Calculated properties

reaction RuCp2(g) + 25 O3(g) → Ru(s) + 10 CO2(g) + 25 O2(g) + 5 H2O(g)
functional: CCSD(T) with measured sublimation enthalpies
heat of reaction at 298 K (ΔH): -93.04 eV